Computed values

Formula  Symmetry  lab value  Method  Remark  Formation energy from the elements [eV per atom]
MgS  P42/mnm  MgS (niningerite, Fm-3m): formation enthalpy = -348 kJ/mol (298.15 K)  HSE06  -  -1.53
Co₄Nb₃Ru₅  #47  -  MS1  -  -0.15
AlCuF₅  #71  -  r2SCAN  -  -2.97
Ga₃Ge₂NbO₁₄Sr₃  #150  -  HSE06  -  -2.47
SSe₃VW  #156  -  r2SCAN+rVV10  -  -0.64
CMn₂Sb  #194  -  HSE06  doubtful  0.27
CdCu₂GeSe₂Te₂  #42  -  PET-OMAD-S (machine-learned potential)  -  -0.20
AgAu  #51  Ag0.5Au0.5 (alloy, Fm-3m): formation enthalpy = -0.95 kcal/mol (solid solution)  r2SCAN  -  -0.07
Pb₂S₄SnZn  #123  -  WC  doubtful: it includes the strain energy of another functional's geometry  -0.43
TaNb4Ru5  P2/m  -  revTPSS  doubtful: it includes the strain energy of another functional's geometry  -0.23
N₂Ti₃Zn  #194  -  PET-MAD-S 1.6 (machine-learned potential)  -  -1.45
NbIr2  P6/mmm  -  HSE06  -  -0.34